Simulation summary

When a surface Ir atom (bonded to 9 Ir, and to Br of the adsorbate; 1.2 Å below the adsorbate-free surface's top heavy atom) beside intact adsorbed HBr on (2×2)-O_fcc/Ir(111) at θ_O = 0.25 (coverage 0.98 per nm²) is calculated with r2SCAN ΔSCF on r2SCAN+rVV10 geometries (remark: at best metastable, as a reacted form is lower), the iridium 4f7/2 electron binding energy below the Fermi level after calibration against a single experimental peak is 60.35 eV, the Ir 4f7/2 CLS relative to the substrate component is -0.46 eV, the initial-state part of BE(Ir 4f7/2) − BE(substrate Ir 4f7/2) is -0.50 eV and the final-state term of ΔEB(Ir 4f7/2) relative to the substrate peak is 0.04 eV.